crystal	space group	system	functional	remark	surface energy [J/m2]
Pd₃Co₂Fe	P4/mmm	(102) surface plane	r²SCAN	-	1.92
tantalum monoboride	Pnma	(110) surface plane	r²SCAN	-	3.61
BeGa2SiN4	Pc	(010) surface	r²SCAN	may be polar	2.54
monoclinic strontium aluminate	-	(010) surface plane	r²SCAN	-	1.48
ScAlO3	P63cm	(10-10) surface	r²SCAN	-	1.46
Ni₂RaP₄	Immm	(121) surface plane, spin-restricted	r²SCAN	-	0.59
Ca₄Al₆O₁₄	Fmm2	(111) surface plane	r²SCAN	perhaps lowered by a distortion	1.46
Ge₂₉Se₂₇	Cm	(201) surface plane	r2SCAN+D4	-	0.24